First-principles data

crystal; symmetry; system; functional; remark; specific surface energy [J/m²]; experimental value
GaNaP₂Sn(101̄7) slab; P6₃mc; -; r2SCAN meta-GGA; may be polar; 0.75; -
CSi(100) slab; Pnnm; -; r2SCAN meta-GGA; -; 3.21; CSi (phase not stated): mean surface energy 2.8 J/m² (ceramic)
BiMgSe₂(011̄2) slab; R3̄m; -; r²SCAN+rVV10; perhaps lowered by a distortion; 0.13; -
Os₂ReZr₆(331) slab; Cmcm; -; r2SCAN meta-GGA; -; 2.08; -
AgAuCdGeTe₄(213) slab; I4̄; -; r2SCAN meta-GGA; -; 0.31; -
CdZn3Se4; P63mc; (11-20) surface; r²SCAN+rVV10; -; 0.48; -
AgCuP₂S₂(101̄0) slab; P3₁; -; r2SCAN meta-GGA; -; 0.46; -
FeMn₂N₃(001) slab; I4/mmm; -; r2SCAN meta-GGA; -; 1.08; -
Cu₁₄Si₃Zn₉(101̄1) slab; R3m; -; r2SCAN meta-GGA; -; 1.31; -
Sr2AgHgCdV3O12; Ibca; (110) surface; r2SCAN meta-GGA; -; 0.78; -
HfO₂₀Ta₆Te(001) slab; P4̄m2; -; r2SCAN meta-GGA; may be polar; 0.83; -
Ag₈Au₂CaK(120) slab; Pmmm; -; GGA-PBEsol; -; 0.83; -
Cs₂NiO₄(101) slab; Pnma; no spin; r²SCAN+U; -; 0.28; -
Be₂GeO₄(110) slab; I4̄2m; -; r2SCAN meta-GGA; -; 0.69; -
Ru₃ScTi₂(101) slab; P4/mmm; -; r2SCAN meta-GGA; -; 2.70; -
GaPt(013) slab; Pnma; -; r2SCAN meta-GGA; -; 1.31; -